a two-atom system of uncharged Y and Ru in free space (lowest-energy state found, classical scattering from the repulsive branch, Y incident on Ru at rest, as a function of laboratory energy) was studied in scalar-relativistic r2SCAN (remark: not checked against measurements), where its stopping cross section due to elastic nuclear collisions at 188 eV equals 414 eV Å², its stopping cross section due to elastic nuclear collisions at 564 eV equals 837 eV Å², its stopping cross section due to elastic nuclear collisions at 1880 eV equals 1610 eV Å² and its stopping cross section due to elastic nuclear collisions at 5639 eV equals 2530 eV Å².